At the DFT (r2SCAN) level, cubic Te [Pm3̄m, cubic] (-2% [110] uniaxial strain) (remark: doubtful) shows a strain energy per atom of 0.782 meV atom⁻¹.

At the DFT-PBEsol level, SrPbHf2O6 [P4/mmm] shows a shear modulus (VRH average) of 98.54 GPa, an E_VRH of 249.7 GPa, a stiffness matrix element C11 of 364.2 GPa, a stiffness matrix element C12 of 85.60 GPa and a stiffness matrix element C13 of 85.16 GPa.